intermetallic CoCu (11-20) (space group P-6m2), 6.1 Å thick film | MEAM (force field) | γ_surf: 1.70 J/m^2
MgCdO2 (magnesium cadmium oxide) (space group P4/mmm), (110) face, 6.9 Å thick film | PET-OMAD-S (machine-learned potential) | γ_surf: 0.59 J/m^2
dicopper tin trisulfide (010) (space group Cc), 5.6 Å thick film | PET-OMat-S (machine-learned potential) | γ_surf: 0.40 J/m^2
hcp Co (space group P63/mmc), (10-10) surface, 6.4 Å film | RPBE (remark: doubtful: it includes the strain energy of another functional's geometry) | γ_surf: 2.75 J/m^2 [observed: Co (β (HCP), P63/mmc): mean surface energy = 2.1 J/m²]
intermetallic Zr2NiZnAl2 (010) (space group C2/m), 5.7 Å thick film | DFT (PBEsol) | γ_surf: 1.92 J/m^2
InN (space group F-43m), (110) surface, 8.8 Å film | revPBE+D3(BJ) (remark: doubtful: it includes the strain energy of another functional's geometry) | γ_surf: 1.79 J/m^2
intermetallic La3Pb7 (010) (space group Cmmm), 13.0 Å thick film | r2SCAN meta-GGA | γ_surf: 0.65 J/m^2
pyrite-type osmium(IV) sulfide (001), 11.3 Å thick film | DFT-LDA (remark: doubtful: it includes the strain energy of another functional's geometry) | γ_surf: 1.84 J/m^2
Zn2SeTe (space group Pmn21), (100) surface, 6.2 Å film | DFT (PBE) (remark: doubtful: it includes the strain energy of another functional's geometry) | γ_surf: 0.22 J/m^2
intermetallic NiRhCuAl (110) (space group Pmm2), 6.4 Å thick film | DFT (PBE) (remark: doubtful: it includes the strain energy of another functional's geometry) | γ_surf: 1.31 J/m^2
L10 NiFe (space group P4/mmm), (110) surface, 8.7 Å film | DFT (PBEsol) | γ_surf: 2.74 J/m^2
Cd2HgSSe2 (100) (space group Imm2), 8.5 Å thick film | PBE+D3(BJ) (remark: doubtful: it includes the strain energy of another functional's geometry) | γ_surf: 0.42 J/m^2
SrCaPBr (110) (space group P4/mmm), 6.1 Å thick film | DFT (PBEsol) | γ_surf: 0.33 J/m^2
intermetallic IrCuAl4 (11-20) (space group R-3m), 4.1 Å thick film | PET-OMAD-S (machine-learned potential) | γ_surf: 1.46 J/m^2
Cu (space group Fm-3m), (111) surface, 4.2 Å film | DFT (PBE) | γ_surf: 1.26 J/m^2 [observed: Cu (Fm-3m): mean surface energy = 1.725 J/m² (crystal-vapour)]
titanium monoaluminide (11-20) (space group P-6m2), 5.7 Å thick film | r2SCAN meta-GGA (remark: doubtful: it includes the strain energy of another functional's geometry) | γ_surf: 1.56 J/m^2
CrTaN2 (space group Cm), (010) surface, 6.2 Å film | DFT-LDA (remark: not the ground state; doubtful: it includes the strain energy of another functional's geometry) | γ_surf: 1.74 J/m^2
dhcp La (space group P63/mmc), (0001) surface, 15.2 Å film | WC (remark: doubtful: it includes the strain energy of another functional's geometry) | γ_surf: 0.78 J/m^2
intermetallic CaBi2 (001) (space group Cmcm), 9.1 Å thick film | MACE-MPA-0 (machine-learned potential) | γ_surf: 0.43 J/m^2
B2 ScCu (space group Pm-3m), (110) surface, 13.8 Å film | DFT (PBE) | γ_surf: 1.27 J/m^2
intermetallic TaW6 (010) (space group Fmmm), 9.0 Å thick film | DFT (PBEsol) | γ_surf: 3.46 J/m^2
CuPt-ordered InGaSb2 (space group R3m), (11-20) surface, 4.5 Å film | DFT-LDA (remark: doubtful: it includes the strain energy of another functional's geometry) | γ_surf: 0.46 J/m^2
intermetallic HfZr (11-20) (space group P-6m2), 9.5 Å thick film | PW91 (remark: doubtful: it includes the strain energy of another functional's geometry) | γ_surf: 1.75 J/m^2
HfTiSi2 (hafnium titanium silicide) (space group Pmn2_1), (100) face, 3.7 Å thick film | optB88-vdW (remark: doubtful: it includes the strain energy of another functional's geometry) | γ_surf: 2.01 J/m^2
GST225 (110) (space group P-1), 10.1 Å thick film | DFT (PBE) (remark: doubtful: it includes the strain energy of another functional's geometry) | γ_surf: 0.11 J/m^2
TaNbSe8 (space group P422), (100) surface, 17.7 Å film | r2SCAN meta-GGA (remark: doubtful: it includes the strain energy of another functional's geometry) | γ_surf: 0.08 J/m^2
YSc2N3 (space group Immm), (001) surface, 9.8 Å film | PET-OMat-S (machine-learned potential) | γ_surf: 2.69 J/m^2
CaGeSi (11-20) (space group R3m), 9.8 Å thick film | PET-OMat-S (machine-learned potential) | γ_surf: 0.86 J/m^2
molybdenum (001), 7.9 Å thick film | DFT-LDA (remark: doubtful: it includes the strain energy of another functional's geometry) | γ_surf: 3.80 J/m^2 [observed: Mo (Im-3m): mean surface energy = 1.96 J/m² (solid-vapor, at the melting point)]
intermetallic FeNi2 (110) (space group I4/mmm), 5.3 Å thick film | EAM (force field) | γ_surf: 1.76 J/m^2
moganite (silicon(IV) oxide), (001) face, 3.4 Å thick film | DFT (PBEsol) | γ_surf: 0.86 J/m^2 [observed: SiO2 (phase not stated): mean surface energy = 0.287 J/m² (surface free energy in vacuo)]
iridium (111), 11.2 Å thick film | r2SCAN meta-GGA (remark: doubtful: it includes the strain energy of another functional's geometry) | γ_surf: 2.46 J/m^2